SrCoRuO<sub>6</sub> [P312]; r²SCAN+U; vibrational Helmholtz free energy at 50 K 70 meV per atom; vibrational Helmholtz free energy at 100 K 69 meV per atom; vibrational Helmholtz free energy at 200 K 60 meV per atom; vibrational Helmholtz free energy at 298 K 44 meV per atom; vibrational Helmholtz free energy at 600 K -40 meV per atom; vibrational Helmholtz free energy at 1000 K -206 meV per atom
SrGe<sub>2</sub>O<sub>5</sub> [C2/c]; r²SCAN; vibrational Helmholtz free energy at 50 K 72 meV per atom; vibrational Helmholtz free energy at 100 K 70 meV per atom; vibrational Helmholtz free energy at 200 K 62 meV per atom; vibrational Helmholtz free energy at 298 K 47 meV per atom; vibrational Helmholtz free energy at 600 K -35 meV per atom; vibrational Helmholtz free energy at 1000 K -199 meV per atom
TmCrO3 [Pnma]; r²SCAN+U; vibrational Helmholtz free energy at 50 K 69 meV per atom; vibrational Helmholtz free energy at 100 K 67 meV per atom; vibrational Helmholtz free energy at 200 K 59 meV per atom; vibrational Helmholtz free energy at 298 K 44 meV per atom; vibrational Helmholtz free energy at 600 K -38 meV per atom; vibrational Helmholtz free energy at 1000 K -202 meV per atom
BaSrZnN2 [I4mm]; r²SCAN; vibrational Helmholtz free energy at 50 K 41 meV per atom; vibrational Helmholtz free energy at 100 K 37 meV per atom; vibrational Helmholtz free energy at 200 K 18 meV per atom; vibrational Helmholtz free energy at 298 K -10 meV per atom; vibrational Helmholtz free energy at 600 K -138 meV per atom; vibrational Helmholtz free energy at 1000 K -365 meV per atom
MgAuGa [P-62m]; r²SCAN; vibrational Helmholtz free energy at 50 K 25 meV per atom; vibrational Helmholtz free energy at 100 K 19 meV per atom; vibrational Helmholtz free energy at 200 K -5 meV per atom; vibrational Helmholtz free energy at 298 K -40 meV per atom; vibrational Helmholtz free energy at 600 K -191 meV per atom; vibrational Helmholtz free energy at 1000 K -452 meV per atom
monoclinic BiCrO<sub>3</sub>; r²SCAN+U; vibrational Helmholtz free energy at 50 K 61 meV per atom; vibrational Helmholtz free energy at 100 K 59 meV per atom; vibrational Helmholtz free energy at 200 K 48 meV per atom; vibrational Helmholtz free energy at 298 K 29 meV per atom; vibrational Helmholtz free energy at 600 K -64 meV per atom; vibrational Helmholtz free energy at 1000 K -244 meV per atom
Eu<sub>2</sub>Cu<sub>6</sub>P<sub>5</sub> [I4/mmm]; r²SCAN; vibrational Helmholtz free energy at 50 K 32 meV per atom; vibrational Helmholtz free energy at 100 K 28 meV per atom; vibrational Helmholtz free energy at 200 K 8 meV per atom; vibrational Helmholtz free energy at 298 K -22 meV per atom; vibrational Helmholtz free energy at 600 K -157 meV per atom; vibrational Helmholtz free energy at 1000 K -396 meV per atom
SrB<sub>6</sub> [Pm-3m]; r²SCAN; vibrational Helmholtz free energy at 50 K 114 meV per atom; vibrational Helmholtz free energy at 100 K 113 meV per atom; vibrational Helmholtz free energy at 200 K 109 meV per atom; vibrational Helmholtz free energy at 298 K 100 meV per atom; vibrational Helmholtz free energy at 600 K 46 meV per atom; vibrational Helmholtz free energy at 1000 K -74 meV per atom
Cs<sub>3</sub>NiF<sub>7</sub> [P4/mbm]; r²SCAN+U; vibrational Helmholtz free energy at 50 K 42 meV per atom; vibrational Helmholtz free energy at 100 K 37 meV per atom; vibrational Helmholtz free energy at 200 K 16 meV per atom; vibrational Helmholtz free energy at 298 K -15 meV per atom; vibrational Helmholtz free energy at 600 K -148 meV per atom; vibrational Helmholtz free energy at 1000 K -382 meV per atom
La<sub>4</sub>NiCo<sub>3</sub>O<sub>12</sub> [P-1]; r²SCAN+U; vibrational Helmholtz free energy at 50 K 59 meV per atom; vibrational Helmholtz free energy at 100 K 57 meV per atom; vibrational Helmholtz free energy at 200 K 47 meV per atom; vibrational Helmholtz free energy at 298 K 29 meV per atom; vibrational Helmholtz free energy at 600 K -63 meV per atom; vibrational Helmholtz free energy at 1000 K -242 meV per atom
Rb<sub>2</sub>CdP<sub>2</sub>O<sub>7</sub> [P2<sub>1</sub>/c]; r²SCAN; vibrational Helmholtz free energy at 50 K 77 meV per atom; vibrational Helmholtz free energy at 100 K 73 meV per atom; vibrational Helmholtz free energy at 200 K 59 meV per atom; vibrational Helmholtz free energy at 298 K 37 meV per atom; vibrational Helmholtz free energy at 600 K -62 meV per atom; vibrational Helmholtz free energy at 1000 K -247 meV per atom
half-Heusler TiNiGe [F-43m]; r²SCAN; vibrational Helmholtz free energy at 50 K 42 meV per atom; vibrational Helmholtz free energy at 100 K 40 meV per atom; vibrational Helmholtz free energy at 200 K 28 meV per atom; vibrational Helmholtz free energy at 298 K 6 meV per atom; vibrational Helmholtz free energy at 600 K -102 meV per atom; vibrational Helmholtz free energy at 1000 K -304 meV per atom
C<sub>2</sub>H<sub>6</sub>MgO<sub>6</sub> [P2<sub>1</sub>/c]; r²SCAN+rVV10; vibrational Helmholtz free energy at 50 K 186 meV per atom; vibrational Helmholtz free energy at 100 K 185 meV per atom; vibrational Helmholtz free energy at 200 K 178 meV per atom; vibrational Helmholtz free energy at 298 K 167 meV per atom; vibrational Helmholtz free energy at 600 K 108 meV per atom; vibrational Helmholtz free energy at 1000 K -10 meV per atom
K<sub>4</sub>CaNp<sub>3</sub>O<sub>12</sub> [Im-3m]; r²SCAN; vibrational Helmholtz free energy at 50 K 49 meV per atom; vibrational Helmholtz free energy at 100 K 46 meV per atom; vibrational Helmholtz free energy at 200 K 32 meV per atom; vibrational Helmholtz free energy at 298 K 9 meV per atom; vibrational Helmholtz free energy at 600 K -101 meV per atom; vibrational Helmholtz free energy at 1000 K -305 meV per atom
CoAl<sub>2</sub>O<sub>4</sub> [Fd-3m]; r²SCAN+U; vibrational Helmholtz free energy at 50 K 84 meV per atom; vibrational Helmholtz free energy at 100 K 83 meV per atom; vibrational Helmholtz free energy at 200 K 79 meV per atom; vibrational Helmholtz free energy at 298 K 69 meV per atom; vibrational Helmholtz free energy at 600 K 5 meV per atom; vibrational Helmholtz free energy at 1000 K -133 meV per atom
Li<sub>2</sub>NiO<sub>3</sub> [C2/m]; r²SCAN+U; vibrational Helmholtz free energy at 50 K 80 meV per atom; vibrational Helmholtz free energy at 100 K 80 meV per atom; vibrational Helmholtz free energy at 200 K 75 meV per atom; vibrational Helmholtz free energy at 298 K 65 meV per atom; vibrational Helmholtz free energy at 600 K 2 meV per atom; vibrational Helmholtz free energy at 1000 K -138 meV per atom
MnGe<sub>2</sub>Se<sub>4</sub> [R-3m]; r²SCAN+rVV10; vibrational Helmholtz free energy at 50 K 25 meV per atom; vibrational Helmholtz free energy at 100 K 20 meV per atom; vibrational Helmholtz free energy at 200 K -2 meV per atom; vibrational Helmholtz free energy at 298 K -36 meV per atom; vibrational Helmholtz free energy at 600 K -184 meV per atom; vibrational Helmholtz free energy at 1000 K -439 meV per atom
Na3Ca3InP4 [P63mc]; r²SCAN; vibrational Helmholtz free energy at 50 K 32 meV per atom; vibrational Helmholtz free energy at 100 K 28 meV per atom; vibrational Helmholtz free energy at 200 K 9 meV per atom; vibrational Helmholtz free energy at 298 K -20 meV per atom; vibrational Helmholtz free energy at 600 K -153 meV per atom; vibrational Helmholtz free energy at 1000 K -388 meV per atom
RhAs<sub>2</sub> [P2<sub>1</sub>/c]; r²SCAN; vibrational Helmholtz free energy at 50 K 37 meV per atom; vibrational Helmholtz free energy at 100 K 35 meV per atom; vibrational Helmholtz free energy at 200 K 21 meV per atom; vibrational Helmholtz free energy at 298 K -3 meV per atom; vibrational Helmholtz free energy at 600 K -120 meV per atom; vibrational Helmholtz free energy at 1000 K -334 meV per atom
SrLu2O4 [Cmcm]; r²SCAN; vibrational Helmholtz free energy at 50 K 53 meV per atom; vibrational Helmholtz free energy at 100 K 50 meV per atom; vibrational Helmholtz free energy at 200 K 38 meV per atom; vibrational Helmholtz free energy at 298 K 18 meV per atom; vibrational Helmholtz free energy at 600 K -84 meV per atom; vibrational Helmholtz free energy at 1000 K -276 meV per atom
Er<sub>3</sub>CuGeS<sub>7</sub> [P6<sub>3</sub>]; r²SCAN; vibrational Helmholtz free energy at 50 K 37 meV per atom; vibrational Helmholtz free energy at 100 K 34 meV per atom; vibrational Helmholtz free energy at 200 K 16 meV per atom; vibrational Helmholtz free energy at 298 K -11 meV per atom; vibrational Helmholtz free energy at 600 K -136 meV per atom; vibrational Helmholtz free energy at 1000 K -362 meV per atom
YSc<sub>2</sub>N<sub>3</sub> [P-3m1]; r²SCAN; vibrational Helmholtz free energy at 50 K 64 meV per atom; vibrational Helmholtz free energy at 100 K 63 meV per atom; vibrational Helmholtz free energy at 200 K 57 meV per atom; vibrational Helmholtz free energy at 298 K 42 meV per atom; vibrational Helmholtz free energy at 600 K -39 meV per atom; vibrational Helmholtz free energy at 1000 K -202 meV per atom
Ba<sub>3</sub>Nb<sub>16</sub>O<sub>23</sub> [Cmmm]; r²SCAN; vibrational Helmholtz free energy at 50 K 60 meV per atom; vibrational Helmholtz free energy at 100 K 59 meV per atom; vibrational Helmholtz free energy at 200 K 50 meV per atom; vibrational Helmholtz free energy at 298 K 32 meV per atom; vibrational Helmholtz free energy at 600 K -57 meV per atom; vibrational Helmholtz free energy at 1000 K -233 meV per atom
K<sub>2</sub>SnO<sub>2</sub> [P2<sub>1</sub>2<sub>1</sub>2<sub>1</sub>]; r²SCAN; vibrational Helmholtz free energy at 50 K 40 meV per atom; vibrational Helmholtz free energy at 100 K 35 meV per atom; vibrational Helmholtz free energy at 200 K 17 meV per atom; vibrational Helmholtz free energy at 298 K -11 meV per atom; vibrational Helmholtz free energy at 600 K -139 meV per atom; vibrational Helmholtz free energy at 1000 K -367 meV per atom
wurtzite CdTe; r²SCAN+rVV10; vibrational Helmholtz free energy at 50 K 16 meV per atom; vibrational Helmholtz free energy at 100 K 8 meV per atom; vibrational Helmholtz free energy at 200 K -25 meV per atom; vibrational Helmholtz free energy at 298 K -69 meV per atom; vibrational Helmholtz free energy at 600 K -248 meV per atom; vibrational Helmholtz free energy at 1000 K -546 meV per atom
AgAlSi<sub>3</sub>O<sub>8</sub> [P-1]; r²SCAN; vibrational Helmholtz free energy at 50 K 93 meV per atom; vibrational Helmholtz free energy at 100 K 91 meV per atom; vibrational Helmholtz free energy at 200 K 82 meV per atom; vibrational Helmholtz free energy at 298 K 67 meV per atom; vibrational Helmholtz free energy at 600 K -10 meV per atom; vibrational Helmholtz free energy at 1000 K -163 meV per atom
VSb<sub>2</sub>Se<sub>4</sub> [C2/m]; r²SCAN+rVV10; vibrational Helmholtz free energy at 50 K 24 meV per atom; vibrational Helmholtz free energy at 100 K 18 meV per atom; vibrational Helmholtz free energy at 200 K -7 meV per atom; vibrational Helmholtz free energy at 298 K -43 meV per atom; vibrational Helmholtz free energy at 600 K -197 meV per atom; vibrational Helmholtz free energy at 1000 K -461 meV per atom
C2H7GdO8S [P-1]; r²SCAN+rVV10; vibrational Helmholtz free energy at 50 K 177 meV per atom; vibrational Helmholtz free energy at 100 K 176 meV per atom; vibrational Helmholtz free energy at 200 K 169 meV per atom; vibrational Helmholtz free energy at 298 K 158 meV per atom; vibrational Helmholtz free energy at 600 K 99 meV per atom; vibrational Helmholtz free energy at 1000 K -22 meV per atom
BaLa<sub>2</sub>ZnO<sub>5</sub> [I4/mcm]; r²SCAN; vibrational Helmholtz free energy at 50 K 45 meV per atom; vibrational Helmholtz free energy at 100 K 42 meV per atom; vibrational Helmholtz free energy at 200 K 28 meV per atom; vibrational Helmholtz free energy at 298 K 3 meV per atom; vibrational Helmholtz free energy at 600 K -111 meV per atom; vibrational Helmholtz free energy at 1000 K -320 meV per atom
SrCoIrO<sub>6</sub> [P312]; r²SCAN+U; vibrational Helmholtz free energy at 50 K 68 meV per atom; vibrational Helmholtz free energy at 100 K 66 meV per atom; vibrational Helmholtz free energy at 200 K 56 meV per atom; vibrational Helmholtz free energy at 298 K 40 meV per atom; vibrational Helmholtz free energy at 600 K -47 meV per atom; vibrational Helmholtz free energy at 1000 K -218 meV per atom
NbO-type WN; r²SCAN; vibrational Helmholtz free energy at 50 K 68 meV per atom; vibrational Helmholtz free energy at 100 K 66 meV per atom; vibrational Helmholtz free energy at 200 K 55 meV per atom; vibrational Helmholtz free energy at 298 K 37 meV per atom; vibrational Helmholtz free energy at 600 K -55 meV per atom; vibrational Helmholtz free energy at 1000 K -231 meV per atom
LaAuOS [Cmme]; r²SCAN; vibrational Helmholtz free energy at 50 K 36 meV per atom; vibrational Helmholtz free energy at 100 K 32 meV per atom; vibrational Helmholtz free energy at 200 K 12 meV per atom; vibrational Helmholtz free energy at 298 K -18 meV per atom; vibrational Helmholtz free energy at 600 K -150 meV per atom; vibrational Helmholtz free energy at 1000 K -385 meV per atom